Computed values

Within HSE06, the neutral point defect V(Sn) (next to 1 Ag, 2 Au and 3 Ni) in monoclinic Ni2AuAgSn4 in C2/m (32-atom cell, from the pure elements) (remark: doubtful: it includes the strain energy of another functional's geometry) is found to have a defect formation energy of 2.2 eV.

Within PET-OMAD-S (machine-learned potential), the neutral point defect Zr(Bi) in hexagonal Zr4ZnC2Bi in P-6m2 (32-atom cell, from the pure elements) is found to have a defect formation energy of 1.0 eV.